Calculated properties

Task: estimate the PBEsol result for orthorhombic Cu<sub>2</sub>GeSSe<sub>2</sub>(0 1 0) (space group Imm2) (11.5-Å-thick slab).
Answer: workfunction 4.9 eV

Task: estimate the r2SCAN result for trigonal La<sub>3</sub>RhAg<sub>2</sub>In<sub>3</sub> (space group P31m).
Answer: near-Fermi-level density of states (DOS, window half-width ≈ 0.4 eV) 0.835 states/eV per atom

Q: What does EV93 give for monoclinic Lu<sub>2</sub>Zr<sub>2</sub>O<sub>7</sub>(0 1 0) (space group C2/m) (9.2-Å-thick slab)?
A: The EA is 2.0 eV.

Q: What does HSE06 give for Hf2SiGe (space group P4/mmm)?
A: The volume is 19 A^3/atom.

Task: estimate the PBEsol result for tetragonal Hf<sub>5</sub>ZrCo<sub>4</sub> (space group P4/mmm).
Answer: elastic stiffness constant C<sub>13</sub> 113.5 GPa, elastic stiffness constant C<sub>33</sub> 186.8 GPa, elastic stiffness constant C<sub>44</sub> 58.24 GPa, maximum spin magnetic moment on a single atom 0.516 μ_B, Poisson's ratio (Hill) 0.338 and speed of sound (longitudinal, polycrystalline) 4.248 km s⁻¹

Task: estimate the PBEsol+U result for Sr substituting for Na (site 3 of 3) in Na5NpO6 (space group C2/m) (1 in 15).
Answer: total spin magnetic moment of the cell 1 μ_B and maximum spin magnetic moment on a single atom 0.568 μ_B

Q: What does r2SCAN give for tetragonal SrAg<sub>2</sub>GeSi (space group I4mm)?
A: The near-Fermi-level density of states (DOS, window half-width ≈ 0.4 eV) is 0.300 states/eV per atom.

Task: estimate the PBEsol result for a chlorine substitutional on selenium (Cl<sub>Se</sub>) (next to 3 Mg and 3 Sc) in trigonal MgScSe<sub>2</sub> (space group P-3m1) (1 out of 18).
Answer: ΔE<sub>sub</sub> 0.9 eV

Task: estimate the HSE06 result for the (110) surface of ZnAl (space group P4/mmm) (6.0 Å film).
Answer: near-Fermi-level density of states (DOS, window half-width ≈ 0.2 eV) 0.361 states/eV per atom

Q: What does WC give for tetragonal In<sub>2</sub>TeS<sub>4</sub>(1 0 0) (space group I4/m) (10.9-Å-thick slab) (remark: doubtful: it includes the strain energy of another functional's geometry)?
A: The specific surface energy is 0.3 J m⁻².

Q: What does r2SCAN give for a bromine substitutional on oxygen (Br<sub>O</sub>) in cubic ZnO (space group F-43m) (1 out of 16)?
A: The calculated largest eigenvalue gap in the neighborhood of the Fermi level is 1.090 eV and the calculated HOMO-LUMO gap is 0.000 eV.
Experimentally, undoped ZnO (zinc blende, F-43m) has a band gap of 3.27 eV.

Task: estimate the HSE12s result for rhombohedral Ag<sub>6</sub>AsPO<sub>8</sub> (space group R3) (remark: doubtful: it includes the strain energy of another functional's geometry).
Answer: energy relative to the composition-weighted average of Ag<sub>3</sub>PO<sub>4</sub> and Ag<sub>3</sub>AsO<sub>4</sub> in their R3c forms 2.864 meV atom⁻¹

Task: estimate the MS1 result for orthorhombic RbHS(1 0 0) (space group Cmcm) (4.9-Å-thick slab).
Answer: EA 1.1 eV

Q: What does HSE06 give for a neutral tin-site vacancy (V<sub>Sn</sub>) in a sheet of SnTeS<sub>4</sub> (supercell size: 36 atoms)?
A: The calculated largest eigenvalue gap in the neighborhood of the Fermi level is 0.819 eV.

Q: What does HSE12s give for Au5Ag5Sn2 (space group C2/m)?
A: The near-Fermi-level density of states (DOS, window half-width ≈ 0.4 eV) is 0.237 states/eV per atom.

Q: What does r2SCAN give for an indium substitutional on mercury (In<sub>Hg</sub>) (site 5 of 5) in monoclinic Hg<sub>5</sub>Zn<sub>2</sub>Se<sub>2</sub>Te<sub>5</sub> (space group Cm) (1 out of 15)?
A: The calculated HOMO-LUMO gap is 0.000 eV.

Q: What does GW (G0W0 from PBE) give for orthorhombic SnSiGe<sub>2</sub>C<sub>4</sub> (space group I2<sub>1</sub>2<sub>1</sub>2<sub>1</sub>)?
A: The calculated bandgap energy is 2.0 eV.

Task: estimate the r2SCAN result for tetragonal In<sub>2</sub>GaTe<sub>3</sub>(1 0 0) (space group I4/mmm) (8.6-Å-thick slab).
Answer: calculated bandgap energy 0.0 eV

Task: estimate the r2SCAN result for a neutral Mn-on-Ge antisite in Ba3MnGe2O8 (space group P-3m1) (28-atom cell).
Answer: mean outward NN displacement Δr around the defect 0.072 Å and largest host-atom relaxation distance 0.127 Å

Task: estimate the SOGGA11 result for a neutral Li interstitial in TiSi3TaC5 (space group P3m1) (40-atom cell).
Answer: near-Fermi-level density of states (DOS, window half-width ≈ 0.4 eV) 0.198 states/eV per atom

Q: What does SOGGA give for tetragonal MgAc<sub>2</sub>O<sub>4</sub>(1 0 0) (space group I4/mmm) (9.8-Å-thick slab)?
A: The valence band maximum below the vacuum level is 3.7 eV.

Task: estimate the r2SCAN result for orthorhombic V<sub>3</sub>Ni<sub>5</sub> (space group Pbam).
Answer: near-Fermi-level density of states (DOS, window half-width ≈ 0.4 eV) 0.984 states/eV per atom

Q: What does HSE06 give for the (110) surface of V8Ru (space group I4/mmm) (18.8 Å film)?
A: The workfunction is 5.0 eV.

Task: estimate the PBEsol result for a neutral nitrogen-site vacancy (V<sub>N</sub>) (next to 3 Ge) in tetragonal SnGe<sub>5</sub>N<sub>8</sub> (space group I-4) (supercell size: 28 atoms) (remark: doubtful).
Answer: total spin magnetic moment of the cell 0.486 μ_B and maximum spin magnetic moment on a single atom 0.088 μ_B

Task: estimate the r2SCAN result for Hg2Zn5Te7 (space group Cm).
Answer: cell parameter a 14.62 Å, length of lattice vector b 4.405 Å, unit-cell edge length c 13.27 Å and ∠(a, c) of the conventional cell 95.86 °

Q: What does PBEsol+DMFT give for cubic YPdNiIn(1 1 0) (space group F-43m) (4.6-Å-thick slab)?
A: The calculated bandgap energy is 0.0 eV.

Q: What does DSH give for a tellurium substitutional on iodine (Te<sub>I</sub>) in rhombohedral Ba<sub>2</sub>AgO<sub>6</sub>I (space group R-3) (1 out of 4)?
A: The calculated HOMO-LUMO gap is 0.000 eV.

Q: What does HSE06 give for Sb substituting for V in SrVO3 (space group P21/m) (1 in 6)?
A: The ΔE<sub>sub</sub> is 5.9 eV.

Q: What does SCAN0 give for In3AlSb3As (space group Amm2)?
A: The calculated bandgap energy is 1.0 eV.

Task: estimate the HSEsol result for neutral oxygen in an interstitial position (O<sub>i</sub>) in tetragonal W<sub>2</sub>MnB<sub>2</sub> (space group P4/mbm) (supercell size: 30 atoms) (remark: not the ground state).
Answer: near-Fermi-level density of states (DOS, window half-width ≈ 0.4 eV) 0.272 states/eV per atom, spin polarisation near the Fermi level 13.47 % and total spin magnetic moment of the cell 17.46 μ_B

Q: What does optB88-vdW give for a neutral lead-site vacancy (V<sub>Pb</sub>) (site 2 of 4) in orthorhombic Pb<sub>4</sub>Sn<sub>2</sub>S<sub>3</sub>Se<sub>3</sub> (space group Pmm2) (24-site supercell, all Δμ = 0 relative to the elemental phases) (remark: doubtful: it includes the strain energy of another functional's geometry)?
A: The defect formation energy is 1.9 eV.

Task: estimate the r²SCAN+SOC result for tetragonal SrMgZnGe<sub>2</sub>(1 0 0) (space group I-4m2) (4.4-Å-thick slab).
Answer: specific surface energy 0.8 J m⁻²